Calculated properties

| Formula | Symmetry | Functional | Remark | Mixing energy relative to ZrNb5Ir2 and ZrV5Ir2 in the P-4m2 structure [meV/atom] |
|---|---|---|---|---|
| ZrNb2V3Ir2 | C2 | MS2 | doubtful: it includes the strain energy of another functional's geometry | 21.52 |